Computed values

HfTiN2 (P4/mmm, No. 123) by DFT (r2SCAN) => magnetic moment 0.00 μB/atom
Mg14CdZnO16 (P4/mmm, No. 123) by DFT (r2SCAN) => magnetic moment 0.00 μB/atom